Computed values

| Formula | Space group | Functional | Result | experimental value |
|---|---|---|---|---|
| ZrTe2Br2 | C2/m, No. 12 | HSE06+D3 | calculated least direct gap 0.52 eV; calculated band gap with spin-orbit coupling 0.38 eV; density 5.86 g/cm³; energy above competing phases 43 meV/atom | - |
| MgZn2Se3 | Imm2 | hybrid DFT (HSE06) | calculated least direct gap 2.82 eV; calculated band gap with spin-orbit coupling 2.69 eV | - |
| silver gallium tin selenide AgGaSnSe4 | I-4, No. 82 | hybrid DFT (HSE06) | calculated least direct gap 1.83 eV; calculated band gap with spin-orbit coupling 1.71 eV | AgGaSnSe4 (tetragonal): band gap 1.7 eV |
| trigonal Na3InCl6 | P-31c | hybrid DFT (HSE06) | calculated least direct gap 5.40 eV; calculated band gap with spin-orbit coupling 5.35 eV; density 2.51 g/cm³; energy above competing phases -17 meV/atom | - |